DFT results

Na4HF3 in #221, point defect Li_Na (next to 4 F and 2 H), on 1 of 16 sublattice sites / HSE06 / calculated max. energy gap near EF 6.758 eV / calculated energy gap between occupied and unoccupied states 6.758 eV